| formula | system | method | ¹¹B nuclear quadrupole coupling eQV_zz/h [MHz] | η_EFG | N↑ − N↓ in the atom's Voronoi cell [electrons] | s-orbital spin population in the atom's PAW sphere [electrons] | local p-channel spin population (PAW-sphere projection) [electrons] |
|---|---|---|---|---|---|---|---|
| cubic BN | zinc replacing boron, charge +1, spin 1, about C3v symmetry, nucleus: B with 4 N at 1.52 to 1.57 Å, 1.52 Å from the atom with the most spin, mean of 3 alike | HSE06 | -0.24 | 0.20 | -0.006 | -0.003 | -0.007 |